First-principles data

r²SCAN+rVV10 run on NH4Br [P-43m] finished: heat of formation = -0.60 eV per atom [measured: NH4Br (solid, Pm-3m): formation enthalpy = -270.8 kJ/mol (298 K)]
r2SCAN run on La6Rh3Te [P2_1/m] finished: heat of formation = -0.89 eV per atom
r2SCAN run on Ni20Zn3P6 [Fm-3m] finished: heat of formation = -0.40 eV per atom
r2SCAN run on Nb12PtIn3 [Pmmm] finished: heat of formation = -0.16 eV per atom
r²SCAN+U run on Ca2Fe2O5 [Pbam] finished: heat of formation = -2.41 eV per atom [measured: Ca2Fe2O5 (Pnma): formation enthalpy = -511.3 kcal/mol (298 K)]
r2SCAN run on Sc6SnAs3P2 [C2/m] finished: heat of formation = -1.40 eV per atom
r2SCAN run on HfZr2 [Cmcm] finished: heat of formation = 0.01 eV per atom
r2SCAN run on HfTi2Zn3 [P4/mmm] finished: heat of formation = -0.23 eV per atom